Within DFT-PBEsol, neutral calcium on the aluminum site (Ca_Al) in CaCuZnAl in R3m (32 atoms/cell) is found to have an average DOS within approximately ±0.4 eV of the Fermi level of 0.443 states/eV per atom. A gold-on-indium substitution (Au_In) in Bi2Te3-type indium(III) telluride (with 7.14% gold) was studied in MS1, where its average DOS within approximately ±0.4 eV of the Fermi level equals 0.371 states/eV per atom. Within DFT-PBEsol, SrMgAuAg in R3m is found to have an average DOS within approximately ±0.4 eV of the Fermi level of 0.430 states/eV per atom. Within DFT-r2SCAN, neutral interstitial oxygen (O_i) in V6Ge2P in P31m (27 atoms/cell) is found to have an average DOS within approximately ±0.4 eV of the Fermi level of 0.718 states/eV per atom.